Computed values

ωB97M-V//ωB97X-D3(BJ) run on gas-phase protolysis SiH3N(CH3)2 + HN(CH3)2 → SiH2(N(CH3)2)2 + H2 finished: Eckart tunneling coefficient of the highest-lying transition state at 100 °C = 5.2, Eckart tunneling coefficient of the highest-lying transition state at 200 °C = 2.5, Eckart tunneling coefficient of the highest-lying transition state at 300 °C = 1.8, Eckart tunneling coefficient of the highest-lying transition state at 400 °C = 1.5
ωB97M-V//ωB97X-D3(BJ) run on gas-phase reaction TaBr2F3 + HF → TaBrF4 + HBr finished: Eckart tunneling coefficient of the highest-lying transition state at 100 °C = 1, Eckart tunneling coefficient of the highest-lying transition state at 200 °C = 1, Eckart tunneling coefficient of the highest-lying transition state at 300 °C = 1, Eckart tunneling coefficient of the highest-lying transition state at 400 °C = 1
ωB97M-V//ωB97X-D3(BJ) run on the gas-phase ligand exchange Ir(acac)(cod) + Al(CH3)2Cl → Ir(cod)Cl + Al(acac)(CH3)2, acac: acetylacetonate, cod: 1,5-cyclooctadiene finished: Eckart tunneling coefficient of the highest-lying transition state at 100 °C = 1, Eckart tunneling coefficient of the highest-lying transition state at 200 °C = 1, Eckart tunneling coefficient of the highest-lying transition state at 300 °C = 1, Eckart tunneling coefficient of the highest-lying transition state at 400 °C = 1
ωB97M-V//ωB97X-D3(BJ) run on reaction SiH3N(CH3)2 + CH3SH → SiH2(N(CH3)2)(SCH3) + H2 in the gas phase finished: Eckart tunneling coefficient of the highest-lying transition state at 100 °C = 2.1, Eckart tunneling coefficient of the highest-lying transition state at 200 °C = 1.6, Eckart tunneling coefficient of the highest-lying transition state at 300 °C = 1.3, Eckart tunneling coefficient of the highest-lying transition state at 400 °C = 1.2
ωB97M-V//ωB97X-D3(BJ) run on metathesis reaction RuCl4 + GeH4 → RuHCl3 + GeH3Cl in the gas phase (remark: spin-contaminated) finished: Eckart tunneling coefficient of the highest-lying transition state at 100 °C = 1, Eckart tunneling coefficient of the highest-lying transition state at 200 °C = 1, Eckart tunneling coefficient of the highest-lying transition state at 300 °C = 1, Eckart tunneling coefficient of the highest-lying transition state at 400 °C = 1
ωB97M-V//ωB97X-D3(BJ) run on gas-phase protolysis TaH3Cp2 + HCl → TaH3CpCl + CpH finished: Eckart tunneling coefficient of the highest-lying transition state at 100 °C = 1, Eckart tunneling coefficient of the highest-lying transition state at 200 °C = 1, Eckart tunneling coefficient of the highest-lying transition state at 300 °C = 1, Eckart tunneling coefficient of the highest-lying transition state at 400 °C = 1
ωB97M-V//ωB97X-D3(BJ) run on metathesis reaction VCl4 + Al(C2H5)3 → V(C2H5)Cl3 + Al(C2H5)2Cl in the gas phase finished: Eckart tunneling coefficient of the highest-lying transition state at 100 °C = 1, Eckart tunneling coefficient of the highest-lying transition state at 200 °C = 1, Eckart tunneling coefficient of the highest-lying transition state at 300 °C = 1, Eckart tunneling coefficient of the highest-lying transition state at 400 °C = 1
ωB97M-V//ωB97X-D3(BJ) run on metathesis reaction In(CH3)3 + BBr3 → In(CH3)2Br + BBr2CH3 in the gas phase finished: Eckart tunneling coefficient of the highest-lying transition state at 100 °C = 1.1, Eckart tunneling coefficient of the highest-lying transition state at 200 °C = 1, Eckart tunneling coefficient of the highest-lying transition state at 300 °C = 1, Eckart tunneling coefficient of the highest-lying transition state at 400 °C = 1
ωB97M-V//ωB97X-D3(BJ) run on gas-phase silylation Pt(CH3)2(cod) + Si2Cl6 → Pt(SiCl3)(CH3)(cod) + SiCl3CH3, cod: 1,5-cyclooctadiene finished: Eckart tunneling coefficient of the highest-lying transition state at 100 °C = 1, Eckart tunneling coefficient of the highest-lying transition state at 200 °C = 1, Eckart tunneling coefficient of the highest-lying transition state at 300 °C = 1, Eckart tunneling coefficient of the highest-lying transition state at 400 °C = 1
ωB97M-V//ωB97X-D3(BJ) run on silyl-transfer reaction HfI4 + Si2Cl6 → Hf(SiCl3)I3 + SiCl3I in the gas phase finished: Eckart tunneling coefficient of the highest-lying transition state at 100 °C = 1, Eckart tunneling coefficient of the highest-lying transition state at 200 °C = 1, Eckart tunneling coefficient of the highest-lying transition state at 300 °C = 1, Eckart tunneling coefficient of the highest-lying transition state at 400 °C = 1
ωB97M-V//ωB97X-D3(BJ) run on Sc(N(CH3)2)3 + NH2 → Sc(CH3NCH2)(N(CH3)2)2 + NH3 (gas-phase abstraction) finished: Eckart tunneling coefficient of the highest-lying transition state at 100 °C = 1, Eckart tunneling coefficient of the highest-lying transition state at 200 °C = 1, Eckart tunneling coefficient of the highest-lying transition state at 300 °C = 1, Eckart tunneling coefficient of the highest-lying transition state at 400 °C = 1
ωB97M-V//ωB97X-D3(BJ) run on the gas-phase ligand exchange ZrCl4 + BBr3 → ZrBrCl3 + BBr2Cl finished: Eckart tunneling coefficient of the highest-lying transition state at 100 °C = 1, Eckart tunneling coefficient of the highest-lying transition state at 200 °C = 1, Eckart tunneling coefficient of the highest-lying transition state at 300 °C = 1, Eckart tunneling coefficient of the highest-lying transition state at 400 °C = 1